{"compound": "adsorbed SiCl3 on Rh(100)", "method": "RPBE//rev-vdW-DF2", "remark": "the same calculation in rev-vdW-DF2 missed its lab check; some starts fell apart, so it may be short-lived", "formation energy relative to HCl(g), SiH4(g) and H2(g) [eV]": -2.93}
{"compound": "O_i in amorphous InGaZnO4 generated with a cooling rate of 270 K/ps", "system": "at a site where it rests at charge 0 as a peroxide ion, with O bonded to Ga at 1.84 Å, Zn at 2.01 Å, and O bonded to In at 2.13 Å, Fermi level at the conduction band minimum, against ½O2", "method": "r2SCAN", "remark": "a learned potential made the glass; not checked against measurements, and a related check on crystals missed; one site in one model", "energy required to form the defect in charge state -2 [eV]": -0.97}
{"compound": "P on In's site near the interface of Al2O3 on In-terminated InP(001)", "system": "0.4 Å into the InP from interface 1, the upper cation-terminated (001) face of InP against Al2O3, at a site bonded to 3 O + 2 P, Fermi level at the VBM of InP, against black P and tetragonal In", "method": "HISS", "remark": "one site in one model; a charge may be bound only by the small cell; a hybrid's energy for a metal is a doubtful reference; not checked against measurements", "formation energy of the 0 charge state [eV]": 1.99}
{"compound": "OH adsorbed on Mo(110) precovered with 3.6 PF3 per nm²", "system": "1.12 nm² cell", "method": "rev-vdW-DF2", "remark": "this method missed its lab check on clean surfaces", "E_form using H2O gas and H2 gas as references [eV]": -1.58, "shift in adsorption energy vs. the clean surface (positive if weaker) [eV]": -0.17}
{"compound": "cyclo-CCH2CH2CCHCH2CHCH adsorbed on Ir(100)", "method": "optB88-vdW//rev-vdW-DF2", "remark": "the same calculation in rev-vdW-DF2 missed its lab check", "E_form using CH4 gas and H2 gas as references [eV]": 6.34}
{"compound": "oxygen vacancy in amorphous indium–tin–zinc oxide (In:Sn:Zn atomic ratio 4:1:1)", "system": "average over sites, Fermi energy at the conduction band bottom, with respect to ½O2", "method": "HSE06 (relaxed in HSE06)", "remark": "a learned potential made the glass; not checked against measurements", "energy required to form the defect in charge state +2 [eV]": 1.90}
{"compound": "CNH adsorbed on the Al-terminated Ni2Al3(10-11) surface", "method": "optB88-vdW//rev-vdW-DF2", "remark": "the same calculation in rev-vdW-DF2 missed its lab check", "formation energy relative to CH4(g), NH3(g) and H2(g) [eV]": 1.29}
{"compound": "near-interfacial O_i defect in an a-HfO2/a-In2O3 stack", "system": "0.3 Å deep in a-HfO2 from interface 2, 1 Hf + 2 O bonded in charge state +2, 3 Hf bonded in charge state -2, EF = VBM of amorphous In2O3, O2-molecule chemical potential", "method": "r2SCAN", "remark": "one site in one model; not checked against measurements", "formation energy of the +1 charge state [eV]": 0.80, "formation energy of the 0 charge state [eV]": 0.53}